{"formula": "amorphous InGaZnO4 generated with a cooling rate of 270 K/ps", "case": "O atom (neighbours Ga at 1.79 Å (which has 4 O), Zn at 1.93 Å (4 O), Zn at 1.99 Å (4 O); 2.6 Å from the defect) at interstitial H (charge -1; as H on metal; nearest metals Ga at 1.6 Å, Ga at 2.0 Å, In at 2.6 Å, Zn at 3.5 Å and Zn at 3.5 Å)", "xc": "LAK ΔSCF on r2SCAN geometries", "remark": "not checked against measurements; a learned potential made the glass; usually not the lowest form at this charge; without the cell's charged background, about 0.2 eV higher per unit of positive charge", "E_B(O 1s) − ⟨E_B(O 1s, defect-free film)⟩ [eV]": -0.63}
{"formula": "α-quartz SiO2", "sg": "P3221", "case": "C on Si's site next to Zr on Si's site, charge 0, atom: O with 1 C at 1.36 Å and 1 Zr at 1.97 Å, 1.4 Å from the defect", "xc": "PBEsol ΔSCF on r2SCAN geometries", "remark": "such values missed their lab check", "O 1s core-level shift (CLS) referenced to the ideal bulk crystal [eV]": -0.48}
{"formula": "amorphous-Al2O3/bixbyite-In2O3(001) stack", "case": "O atom (bonded to 3 Al at 1.84 to 2.14 Å and 1 In at 2.32 Å; 1.1 Å into the amorphous Al2O3 from the interface) in a stack", "xc": "PBEsol ΔSCF on HSE06 geometries", "remark": "atoms' shifts narrowly missed their lab check; one small model of the interface; includes this model's interface dipole", "core-level O 1s binding-energy shift (relative to the mean line inside the bixbyite In2O3) [eV]": 0.50, "initial-state part of the O 1s shift (relative to the mean line inside the bixbyite In2O3) [eV]": -0.35, "final-state (screening) part of the O 1s shift (relative to the mean line inside the bixbyite In2O3) [eV]": 0.85}
{"formula": "hydroxyl-covered monoclinic HfO2(-111) with OH densities of 2.3 nm⁻² (terminal) and 2.3 nm⁻² (bridging)", "case": "O atom (in C12H15HfO; bonded to H and Hf, and to Hf of the surface; donating an H bond to O) of the adsorbed product of the step O-Hf(MeCp)2(OMe)* + H2O → O-Hf(MeCp)2(OH)* + MeOH (earlier: Hf(MeCp)2Me(OMe) binds at O-H and loses Me as CH4), 0.76 nm⁻² coverage", "xc": "HSE06 ΔSCF on r2SCAN+rVV10 geometries", "remark": "not checked against measurements; the product may have lower forms", "XPS chemical shift of O 1s vs. O bonded to 2 H in H2O(g) [eV]": -2.97}